Computed values

Nb3MnC (Cmcm) / r2SCAN / ΔE_f -0.29 eV atom⁻¹
Hf2CuO5 (P-1) / r2SCAN / ΔE_f -3.00 eV atom⁻¹